Simulation summary

Task: estimate the r2SCAN result for Sc5AlN6 (P2/m, #10) (remark: without LO-TO splitting).
Answer: top zone-centre optical mode 700 cm-1

Task: estimate the HSE06 result for In2AlAs2Sb (I-4m2, #119) (at 1.5 GPa).
Answer: theoretical band gap Eg 0.90 eV

Task: estimate the r2SCAN result for wurtz-stannite Ag2CdSiS4.
Answer: lowest Γ-point phonon frequency excluding acoustic modes (imaginary reported as negative) 31.54 cm-1

Task: estimate the r2SCAN result for Cu2HfP2 (P-3m1, #164) (at 4 GPa).
Answer: lowest Γ-point phonon frequency excluding acoustic modes (imaginary reported as negative) 118.3 cm-1

Q: What does r2SCAN give for NbCdGa2 (P4/mmm, #123)?
A: The theoretical band gap Eg is 0.00 eV.

Q: What does r2SCAN give for Na2CuSbS4 (I-42m, #121)?
A: The enthalpy of formation is -0.67 eV atom⁻¹.

Task: estimate the r2SCAN+rVV10 result for ZrIr2SSe5 (Cm) (at 1.5 GPa).
Answer: lowest Γ-point phonon frequency excluding acoustic modes (imaginary reported as negative) 72.56 cm-1

Task: estimate the AM05 result for Hf5Cr (Cmmm, #65) (on the lattice of Ti5Cr).
Answer: electronic DOS in a window of about ±0.2 eV centered on the Fermi energy 1.050 states/eV per atom

Task: estimate the rVV10 result for Hf2Sn2PtS10 (P-3m1, #164).
Answer: K0 41 GPa

Task: estimate the PBEsol result for KLi2F3 (Immm, #71) (-1.6% biaxial strain in the (010) plane).
Answer: strain energy per atom 1.632 meV/atom and mean in-plane stress σ∥ (positive = tensile) -1.480 GPa

Q: What does mBEEF give for TaSi2 (P4/nmm, #129)?
A: The electronic DOS in a window of about ±0.2 eV centered on the Fermi energy is 0.312 states/eV per atom.

Q: What does HSE06 give for CuAgHgSiTe4 (I-4, #82)?
A: The theoretical band gap Eg is 0.71 eV.